First-principles data

Calculations on an O atom (bonded to 2 In and 1 Ga at 1.85 to 2.11 Å) in reduced-density amorphous InGaZnO4 (ρ = 4.75 g cm⁻³) (defect-free, quenched sample 5) with LAK on r2SCAN geometries (remark: such values missed their lab check; a learned potential made the glass) yield a ¹⁷O NMR quadrupolar coupling parameter C_Q of 5.10 MHz.